Within DFT-HSE06, a substitutional vanadium impurity at the hafnium site in polar orthorhombic hafnium oxide (space group #29) is found to have a distance from the V atom to its nearest neighbour, O (charge +1) of 1.68 Å, a displacement of the V atom from the lattice site (charge +1) of 0.21 Å, a distance from the V atom to its nearest neighbour, O (charge 0) of 1.74 Å, a displacement of the V atom from the lattice site (charge 0) of 0.24 Å, a distance from the V atom to its nearest neighbour, O (charge -1) of 2.03 Å and a displacement of the V atom from the lattice site (charge -1) of 0.09 Å.